First-principles data

According to r²SCAN, Y3Co13B2 (P6/mmm, No. 191) has a lowest optical vibration at Γ of 92 cm⁻¹ and a highest vibration at Γ, without the longitudinal shift of 613 cm⁻¹.
According to r²SCAN, Pt2NiIn (P4/mmm) has a lowest optical vibration at Γ of 94 cm⁻¹ and a highest vibration at Γ, without the longitudinal shift of 201 cm⁻¹.
According to r²SCAN, Sc2Fe3Ru (P63/mmc, No. 194) has a lowest optical vibration at Γ of 114 cm⁻¹ and a highest vibration at Γ, without the longitudinal shift of 315 cm⁻¹.
According to r²SCAN, FeNi3Ge4 (Pm) has a lowest optical vibration at Γ of 107 cm⁻¹ and a highest vibration at Γ, without the longitudinal shift of 303 cm⁻¹.
At the r²SCAN level, BaTi2Sb2 (I4/mmm) shows a lowest optical vibration at Γ of 77 cm⁻¹ and a highest vibration at Γ, without the longitudinal shift of 248 cm⁻¹.
At the GGA-PBEsol level, LaYCo2Ni6B2 (P6/mmm, No. 191) shows a lowest optical vibration at Γ of -41 cm⁻¹ and a highest vibration at Γ, without the longitudinal shift of 639 cm⁻¹.
At the r²SCAN level, YCoIn2 (Pmma, No. 51) shows a lowest optical vibration at Γ of -503 cm⁻¹ and a highest vibration at Γ, without the longitudinal shift of 294 cm⁻¹.
At the r²SCAN level, ThFe2Ge2 (I4/mmm) shows a lowest optical vibration at Γ of 92 cm⁻¹ and a highest vibration at Γ, without the longitudinal shift of 258 cm⁻¹.